DFT results

| formula | case | theory | isotropic hyperfine parameter a for ¹¹B [MHz] | A<sub>dip</sub>(¹¹B) (A∥ = A<sub>iso</sub> + 2A_dip) [MHz] | e²qQ/h for ¹¹B [MHz] | site spin magnetisation (Voronoi-cell integration) [electrons] |
|---|---|---|---|---|---|---|
| h-BN | Si<sub>B</sub>-Mg<sub>B</sub>, at the measured lattice, charge +1, spin 1/2, about C1 symmetry, nucleus: B with 3 N at 1.44 to 1.45 Å, 1.44 Å from the atom with the most spin | DD-PBE0 on HSE06 geometries | -16.1 | 5.13 | 3.67 | 0.006 |